Simulation summary

gaseous VO(NH2), name: amidooxovanadium by binary-encounter-Bethe (BEB) theory on Hartree-Fock orbitals with an ωB97M-V threshold (remark: not checked against measurements; its ionization threshold is unsure; Hartree-Fock's electronic state may differ from DFT's) => rate coefficient for ionization by electron impact (Maxwell–Boltzmann distribution, k_BT_e = 2 eV) 2.8e-16 m³/s, rate coefficient for ionization by electron impact (Maxwell–Boltzmann distribution, k_BT_e = 3 eV) 1.9e-15 m³/s, rate coefficient for ionization by electron impact (Maxwell–Boltzmann distribution, k_BT_e = 5 eV) 1.1e-14 m³/s, rate coefficient for ionization by electron impact (Maxwell–Boltzmann distribution, k_BT_e = 10 eV) 5.4e-14 m³/s
amorphous In-Ga-Zn oxide (In:Ga:Zn = 2:2:1), O atom (bonded to 2 Ga and 1 Zn at 1.83 to 1.93 Å), defect-free, quenched sample 3 by LAK on r²SCAN geometries (remark: such values missed their lab check; a learned potential made the glass) => nuclear quadrupole coupling constant C_Q of ¹⁷O 4.60 MHz
amorphous HfO2 with 6.7 × 10¹⁴ F atoms/cm², inhibitor layer of (dimethylamino)trimethylsilane (bound by SiMe3(NMe2) + F* → C2H6N* + SiC3H9F), 1.19 nm² cell by rev-vdW-DF2//r²SCAN+rVV10 (remark: r2SCAN+rVV10 missed its lab check on layers' densities and losses; another form might fill its gaps; one patch of a glass that a learned potential made; the slab has a lower form; this layer may not form) => saturation density of molecules, until sites are exhausted or further molecules bind over 0.8 eV more weakly than the first 3.3 molecules per nm²
gaseous Ge(SMe)4, name: tetrakis(methanethiolato)germane by ωB97M-V//ωB97X-D3(BJ) => S 3p component of the MO emptied upon vertical ionization 93 %, H 1s component of the MO emptied upon vertical ionization 5 %, rms radius of the hole orbital for vertical ionization 1.8 Å